First-principles data

Ga4CdMgO8 (#216) (ε_biax = -2% in the (001) plane) was studied in LDA, where its energy relative to the unstrained cell equals 4.946 meV/atom and its mean in-plane stress, positive in tension equals -3.743 GPa.
TiScY2O6 (#87) was studied in r²SCAN (remark: doubtful: it includes the strain energy of another functional's geometry), where its formation energy equals -3.52 eV/atom.
AlYSe3 (#155) (ε_biax = -2% in the (0001) plane) was studied in MACE-MPA-0 (machine-learned potential), where its energy relative to the unstrained cell equals 6.639 meV/atom and its mean in-plane stress, positive in tension equals -2.201 GPa.
Within BLYP, AlIn3As3Sb (#25) is found to have a volume of 31.7 Å³/atom.